Calculated properties

crystal, space group, system, method, remark, result
SnSi13, "R3m, #160", -, rVV10, -, computed band gap 0.00 eV
MoVTe4, "P-6m2, #187", under uniaxial strain of -1.5% in the [1-100] direction, DFT-HSE06, -, largest atomic spin magnetic moment 1.441 μB
PbSnSSe, "R3m, #160", at 1.5 GPa, DFT-PBEsol, -, atomic volume 25.3 A^3/atom
Nb3SnS8, "P-3m1, #164", -, MACE-MPA-0 (machine-learned potential), doubtful: it includes the strain energy of another functional's geometry, E_f -0.75 eV/atom